We ran r²SCAN+rVV10 on AgRuO₃ (space group R-3c) and found that its formation enthalpy is -0.82 eV per atom.
When LaTaO₄ (lanthanum tantalate) (space group C2/c) is calculated with DFT-r2SCAN, the formation enthalpy is -3.52 eV per atom.
We ran DFT-HSE06 on LuZnAsO (space group P4/nmm) and found that its formation enthalpy is -1.88 eV per atom.
When W₇Co₄B₇Te₂ (space group Cm) is calculated with r²SCAN+rVV10, the formation enthalpy is -0.29 eV per atom.
We ran DFT-r2SCAN on K₈Cu₃O₈ (space group P-1) and found that its formation enthalpy is -1.16 eV per atom.
We ran DFT-r2SCAN on Y₅Mg₃H₆ (space group P4mm) and found that its formation enthalpy is -0.54 eV per atom.
We ran DFT-PBE on RuRh (space group P-6m2) and found that its formation enthalpy is 0.03 eV per atom.
When PbCoTc₂O₆ (space group R3) is calculated with r²SCAN+U, the formation enthalpy is -1.49 eV per atom.